DFT results

1. InV₄Cu₃O₁₂ (indium vanadium copper oxide) (space group Im3̄): PBEsol near-Fermi-level density of states (DOS, window half-width ≈ 0.4 eV) 0.406 states/eV per atom, spin polarisation near the Fermi level 27.02 %, polycrystalline shear modulus in the Voigt-Reuss-Hill approximation 97.29 GPa, Hill-averaged Young's modulus 255.7 GPa, elastic stiffness constant C11 394.2 GPa, elastic stiffness constant C12 146.3 GPa
2. TaMnIrRh intermetallic (space group I4̄m2): r2SCAN (remark: doubtful: it relaxed to a cell whose proportions differ from the given one's by over 8%) near-Fermi-level density of states (DOS, window half-width ≈ 0.4 eV) 0.485 states/eV per atom, polycrystalline shear modulus in the Voigt-Reuss-Hill approximation 93.91 GPa, Hill-averaged Young's modulus 248.6 GPa, maximum site-projected spin moment 4.040 μB, polycrystalline Poisson's ratio ν (Hill average) 0.324, longitudinal sound velocity v_l (polycrystalline) 4.954 km/s
3. Y8AlSb3Te4 (space group R-3m): r2SCAN near-Fermi-level density of states (DOS, window half-width ≈ 0.4 eV) 0.318 states/eV per atom
4. AlIn₄Mg₂Sn₄Zn (space group I222), -1.5% biaxial strain in the (010) plane, other dimensions held: LDA (remark: doubtful) near-Fermi-level density of states (DOS, window half-width ≈ 0.4 eV) 0.366 states/eV per atom
5. Ni₅PdSe₂Te₆ (space group R3m), +2% biaxial strain in the (0001) plane: PBEsol near-Fermi-level density of states (DOS, window half-width ≈ 0.4 eV) 0.619 states/eV per atom, energy relative to the unstrained structure 5.563 meV atom⁻¹, average in-plane stress (σ_xx + σ_yy)/2 (tensile > 0) 2.185 GPa
6. TaWRh4Ni2 (space group P1): r2SCAN near-Fermi-level density of states (DOS, window half-width ≈ 0.4 eV) 0.643 states/eV per atom, energy per atom referenced to the Amm2 atomic arrangement 4.111 meV atom⁻¹
7. Ir2Bi5O12 (space group C2/m): r2SCAN near-Fermi-level density of states (DOS, window half-width ≈ 0.4 eV) 0.296 states/eV per atom
8. spinel MgO₄Ti₂, -3.6% biaxial strain in the (111) plane: PBEsol near-Fermi-level density of states (DOS, window half-width ≈ 0.4 eV) 0.571 states/eV per atom, energy relative to the unstrained structure 24.42 meV atom⁻¹, average in-plane stress (σ_xx + σ_yy)/2 (tensile > 0) -9.900 GPa
9. HfTa₂W₈ intermetallic (space group C2/m), -0.75% uniaxial strain along [001]: r2SCAN near-Fermi-level density of states (DOS, window half-width ≈ 0.4 eV) 0.504 states/eV per atom, energy relative to the unstrained structure 0.864 meV atom⁻¹, uniaxial tensile stress (negative in compression) -2.116 GPa
10. NiGaSe₂ (nickel gallium selenide) (space group Pmm2): r2SCAN near-Fermi-level density of states (DOS, window half-width ≈ 0.4 eV) 0.628 states/eV per atom, energy per atom referenced to the I4̄2d atomic arrangement -6.571 meV atom⁻¹
11. SnPt4S7Se3 (space group P3m1), at 6 GPa: GFN1-xTB (tight binding) near-Fermi-level density of states (DOS, window half-width ≈ 0.4 eV) 0.223 states/eV per atom
12. TiAlN2 (space group Pmma): PBEsol near-Fermi-level density of states (DOS, window half-width ≈ 0.4 eV) 0.429 states/eV per atom, energy per atom referenced to the P3m1 atomic arrangement -76.30 meV atom⁻¹
13. Sc9Al3SO2 (space group P-3m1): r2SCAN near-Fermi-level density of states (DOS, window half-width ≈ 0.4 eV) 0.693 states/eV per atom
14. Ag3GeS4 (space group Pmn21): LDA near-Fermi-level density of states (DOS, window half-width ≈ 0.4 eV) 0.595 states/eV per atom
15. Y2Cu4As5 (space group I4/mmm), -0.8% uniaxial strain along [110]: HSE06 near-Fermi-level density of states (DOS, window half-width ≈ 0.4 eV) 0.245 states/eV per atom, energy relative to the unstrained structure 0.469 meV atom⁻¹, uniaxial tensile stress (negative in compression) -1.014 GPa
16. W3MoSe4Te4 (space group Pm), +3% biaxial strain in the (001) plane, other dimensions held: rev-vdW-DF2 near-Fermi-level density of states (DOS, window half-width ≈ 0.4 eV) 0.329 states/eV per atom, energy relative to the unstrained structure 24.24 meV atom⁻¹, average in-plane stress (σ_xx + σ_yy)/2 (tensile > 0) 5.055 GPa
17. AlC₂Ti₃ MAX phase, -3% biaxial strain in the (11-20) plane, other dimensions held: r2SCAN near-Fermi-level density of states (DOS, window half-width ≈ 0.4 eV) 0.281 states/eV per atom, energy relative to the unstrained structure 32.18 meV atom⁻¹, average in-plane stress (σ_xx + σ_yy)/2 (tensile > 0) -14.53 GPa
18. CrV2WN4 (space group P3m1), P3m1 order with 14% unlike pairs: PBEsol near-Fermi-level density of states (DOS, window half-width ≈ 0.4 eV) 0.502 states/eV per atom, configurational energy relative to the ordered P6̄m2 structure containing 18% unlike pairs 6.188 meV atom⁻¹
19. FePt₂Zn intermetallic (space group Pmmm), spins up-up-down: HISS near-Fermi-level density of states (DOS, window half-width ≈ 0.4 eV) 0.206 states/eV per atom, spin polarisation near the Fermi level -0.83 %, maximum site-projected spin moment 3.592 μB, energy referenced to the calculation started from parallel spins 51.77 meV per Fe atom
20. Mo₃SSe₇Ti (space group Pm): vdW-DF2 near-Fermi-level density of states (DOS, window half-width ≈ 0.4 eV) 0.444 states/eV per atom
21. Hf₃Zr₂VN₆ (hafnium zirconium vanadium nitride) (space group P3m1), +2% biaxial strain in the (0001) plane: HSE06 near-Fermi-level density of states (DOS, window half-width ≈ 0.4 eV) 0.294 states/eV per atom, energy relative to the unstrained structure 16.48 meV atom⁻¹, average in-plane stress (σ_xx + σ_yy)/2 (tensile > 0) 11.52 GPa
22. NbNiPt (space group Pma2): SOGGA near-Fermi-level density of states (DOS, window half-width ≈ 0.4 eV) 1.197 states/eV per atom, spin polarisation near the Fermi level -0.18 %, maximum site-projected spin moment 0.090 μB
23. HfTi₂Zn₂Al₂ intermetallic (space group Cm), Cm order with 50% unlike pairs: r2SCAN+SOC near-Fermi-level density of states (DOS, window half-width ≈ 0.4 eV) 0.685 states/eV per atom
24. Ni₅Cu₃In₄ intermetallic (space group P3m1), at 12 GPa: LDA near-Fermi-level density of states (DOS, window half-width ≈ 0.4 eV) 0.514 states/eV per atom